Task: estimate the r²SCAN+rVV10 with HSE06 band edges result for a Se-on-Cd antisite defect in Cd3SeS2 (Fdd2) (Wyckoff position 16b at (0.01, 0.08, 0.5)).
Answer: zero-phonon energy for electron capture at a centre of charge +1 1.25 eV, lattice reorganization energy λ (e⁻ capture, initial q = +1) 0.57 eV, mean energy of the phonons coupled to electron capture by a center of charge +1 22 meV, Huang–Rhys factor S (lower bound, electron capture, q = +1) 25.9, classical nonradiative multiphonon (NMP) barrier for electron capture in charge state +1 0.21 eV and PL band maximum ħω_max for radiative capture of a CBM electron in charge state +1 0.69 eV

Task: estimate the r²SCAN with HSE06 band edges result for an O substitutional on N in strontium chromium nitride (Sr2CrN3) (P-1) (Wyck. 2i, x/a = 0.4, y/b = 0.84, z/c = 0.91).
Answer: zero-phonon line for hole capture in charge state 0 1.05 eV, structural relaxation energy after a defect of charge 0 captures a hole 0.44 eV, ⟨ħω⟩ (h⁺ capture, initial q = 0) 73 meV, S (Huang–Rhys, lower bound) for h⁺ capture at q = 0 6.0, classical NMP hole-capture barrier (initial charge state 0) 0.21 eV and vertical emission energy for radiative hole capture by the 0 state 0.61 eV